gaseous SiMe3(OiPr), name: isopropoxytrimethylsilane | G0W0@ωB97X-D3(BJ)//ωB97X-D3(BJ) | binding energy of occupied level 1 counted down from the HOMO, degenerate levels counted once 9.9 eV | binding energy of occupied level 2 counted down from the HOMO, degenerate levels counted once 10.6 eV | binding energy of occupied level 3 counted down from the HOMO, degenerate levels counted once 11.3 eV | binding energy of occupied level 4 counted down from the HOMO, degenerate levels counted once 12.9 eV | binding energy of occupied level 5 counted down from the HOMO, degenerate levels counted once 13.2 eV | binding energy of occupied level 6 counted down from the HOMO, degenerate levels counted once 13.7 eV
gaseous CFI2, name: fluorodiiodomethyl radical | G0W0@ωB97X-D3(BJ)//ωB97X-D3(BJ) (remark: not checked against measurements) | binding energy of occupied level 1 counted down from the HOMO, degenerate levels counted once 8.5 eV | binding energy of occupied level 2 counted down from the HOMO, degenerate levels counted once 9.9 eV | binding energy of occupied level 3 counted down from the HOMO, degenerate levels counted once 10.1 eV | binding energy of occupied level 4 counted down from the HOMO, degenerate levels counted once 10.4 eV | binding energy of occupied level 5 counted down from the HOMO, degenerate levels counted once 10.9 eV | binding energy of occupied level 6 counted down from the HOMO, degenerate levels counted once 11.1 eV